{"formula": "crystalline Nb3MoC4 deposited on amorphous HfO2, with 7 interfacial O atoms per nm²", "xc": "DFT-r2SCAN", "remark": "a learned potential made the glass; this method failed its lab check", "effective work function [eV]": 4.571}
{"formula": "cubic CoSi(100) on top of tetragonal SrTiN2(001)", "xc": "r²SCAN+rVV10", "remark": "this method failed a lab check: work of separation", "work of separation [J/m²]": 1.18}
{"formula": "Pt3In/Cd2SeTe(110) interface", "xc": "r²SCAN with HSE06 band edges", "remark": "this method failed its lab check", "electron barrier [eV]": 0.23, "hole barrier [eV]": 0.86}
{"formula": "orthorhombic ZnCl2(110) on a zircon-type YVO4(110) substrate", "xc": "r²SCAN+rVV10 with HSE06 band edges", "valence offset (film less substrate) [eV]": 0.77, "conduction offset (film less substrate) [eV]": 1.88}
{"formula": "Al3Sc(111) on La2O3(0001) (A-type sesquioxide structure)", "xc": "r²SCAN+rVV10", "spacing [Å]": 2.05}
{"formula": "crystalline Ta3Mo deposited on amorphous Al2O3, with 7 interfacial O atoms per nm²", "xc": "DFT-r2SCAN", "remark": "a learned potential made the glass", "work function of the parted electrode [eV]": 5.051, "unrelaxed work of separation [J/m²]": 2.186}
{"formula": "Al substituting for Si at the β-Si3N4/Si(111) interface", "case": "1.95×10¹⁴/cm²", "xc": "DFT-r2SCAN", "remark": "energies inside the insulator are largely the cost of charging the slab; an idealized interface; this method failed its lab check", "energy relative to the main interface site (in place of Si, in the interior of Si) [eV]": 1.09, "energy relative to the main interface site (in place of Si, in the sixth atomic layer of Si) [eV]": 1.02, "energy relative to the main interface site (in place of Si, in the third atomic layer of Si) [eV]": 0.73, "energy relative to the main interface site (in place of Si, in the first atomic layer of Si) [eV]": 0.00, "energy relative to the main interface site (in place of Si, in the interface) [eV]": 0.50, "energy relative to the main interface site (in place of Si, in the interior of β-Si3N4) [eV]": 1.19}
{"formula": "interface of β-Al1.25In0.25Ga0.5O3 with β-(AlxGa1−x)2O3 (x = 0.25) (substrate: β-Al0.5Ga1.5O3(001))", "xc": "a dielectric-dependent hybrid + SOC", "electron barrier from the first layer into the second [eV]": -0.274, "computed first layer's gap [eV]": 5.998, "computed second layer's gap [eV]": 5.547}